DFT results

Crystal  System  Theory  Remark  Activation energy from the adsorbed reactant [eV]  Apparent activation barrier, referenced to the gas-phase reactant [eV]
the reaction Rh(C2H4)2(acac)* → Rh(C2H4)(acac)* + C2H4* on Rh(111) precovered with 15.9 Zn per nm²  1.57 nm² cell, acac: acetylacetonate  rev-vdW-DF2  this method missed its lab check on clean surfaces' barriers  0.70  -0.10